{"formula": "SnTe", "sg": "No. 62", "xc": "DFT-r2SCAN", "density ρ [g/cc]": 6.07, "ΔE vs. competing phases [meV atom⁻¹]": 10, "cohesive energy Ec [eV atom⁻¹]": 3.02, "observed": "SnTe (Fm-3m): density 6.48 g/cm³, cohesive energy 568 kJ/mol (heats of formation)"}
{"formula": "Pd2Al", "sg": "Fm-3m", "xc": "DFT-PBEsol", "shear modulus of elasticity [GPa]": 44, "Young's modulus E [GPa]": 121}
{"formula": "Cu4Se3S", "sg": "No. 194", "case": "wavelength: 1064, thickness: 10", "xc": "r2SCAN+rVV10", "smallest eigenvalue of the plasma frequency tensor [eV]": 1.53, "principal plasma energy ratio ħω_p,mid/ħω_p,max": 1, "width of the transparency window above the lowest plasmon [eV]": 0.00, "optical reflectivity at a wavelength of 1064 nm [%]": 65, "plasmonic FOM (−Re ε/Im ε) at 1064 nm": 0.22, "perceptual lightness L*": 61}
{"formula": "CuAsTe2", "sg": "No. 62", "xc": "r2SCAN+rVV10", "shear modulus of elasticity [GPa]": 18, "Young's modulus E [GPa]": 47}
{"formula": "CuBe4CoO6", "sg": "P-3m1", "case": "temperature: 300", "xc": "Boltzmann equation in r2SCAN+U", "average lattice thermal conductivity at 300 K (r2SCAN+U) [W m-1 K-1]": 125.8, "lattice thermal conductivity along the least conductive direction at 300 K (BTE, r2SCAN+U) [W m-1 K-1]": 44.20, "ratio of maximum to minimum directional lattice thermal conductivity at 300 K from the Boltzmann transport equation with r2SCAN+U": 3.77, "r2SCAN+U BTE mode-averaged phonon linewidth normalized by frequency at 300 K [%]": 0.49, "relative contribution of phonon coherences to the lattice thermal conductivity at 300 K (BTE, r2SCAN+U) [%]": 0.39}
{"formula": "NaSiB3", "sg": "No. 166", "xc": "DD-r2SCANH", "lowest direct band-to-band transition energy minus band gap in DD-r2SCANH [eV]": 0.16}
{"formula": "KNaSnSi3As6", "sg": "No. 15", "xc": "DFT-HSE06", "calculated lowest direct bandgap [eV]": 1.48}
{"formula": "Mg3BiSb5", "sg": "No. 24", "xc": "r2SCAN+rVV10", "total magnetic moment per atom [μB/atom]": 0.0}